First-principles data

With PBEsol, we obtain for intermetallic NiAu (C2/m, No. 12) a shortest Ni–neighbor distance in the first coordination shell of 2.451 Å and a distance from nickel to the furthest atom in its first coordination sphere of 2.766 Å.

Calculations on intermetallic Fe2Co3Ni (Cm, No. 8) with PBE yield a shortest Ni–neighbor distance in the first coordination shell of 2.443 Å and a distance from nickel to the furthest atom in its first coordination sphere of 2.825 Å.

With PBEsol, we obtain for CoNi7SiGe7 (Cm, No. 8) a shortest Ni–neighbor distance in the first coordination shell of 2.261 Å and a distance from nickel to the furthest atom in its first coordination sphere of 2.816 Å.

Calculations on intermetallic Ni3Ag3Sn2 (Pm, No. 6) with PBE yield a shortest Ni–neighbor distance in the first coordination shell of 2.539 Å and a distance from nickel to the furthest atom in its first coordination sphere of 3.084 Å.

Calculations on Fe2PdNiB2 (Cm) with PBEsol yield a shortest Ni–neighbor distance in the first coordination shell of 2.068 Å and a distance from nickel to the furthest atom in its first coordination sphere of 2.132 Å.

With PBEsol, we obtain for Ir4Ni4Ge3Si5 (Pm, No. 6) a shortest Ni–neighbor distance in the first coordination shell of 2.261 Å and a distance from nickel to the furthest atom in its first coordination sphere of 2.949 Å.

Calculations on intermetallic MnCoNi2 (Pmmm, No. 47) (-2.4% (001) biaxial strain) with PBEsol (remark: not the ground state; doubtful) yield a shortest Ni–neighbor distance in the first coordination shell of 2.410 Å.

With PBE, we obtain for the ruthenium palladium nickel silicide Ru6PdNiSi4 (Pm, No. 6) a shortest Ni–neighbor distance in the first coordination shell of 2.489 Å and a distance from nickel to the furthest atom in its first coordination sphere of 2.898 Å.

Calculations on the platinum palladium nickel silicide Pt4PdNi3Si8 (Pm, No. 6) with LDA yield a shortest Ni–neighbor distance in the first coordination shell of 2.273 Å and a distance from nickel to the furthest atom in its first coordination sphere of 2.823 Å.

Calculations on the nickel platinum silicide NiPt3Si4 (Pm, No. 6) with PBE yield a shortest Ni–neighbor distance in the first coordination shell of 2.364 Å and a distance from nickel to the furthest atom in its first coordination sphere of 2.877 Å.

With PBE, we obtain for intermetallic Ni4Ag3In3 (P2/m, No. 10) a shortest Ni–neighbor distance in the first coordination shell of 2.587 Å and a distance from nickel to the furthest atom in its first coordination sphere of 2.934 Å.

With PBEsol, we obtain for PdNi3Ge4 (Pm) a shortest Ni–neighbor distance in the first coordination shell of 2.298 Å and a distance from nickel to the furthest atom in its first coordination sphere of 2.839 Å.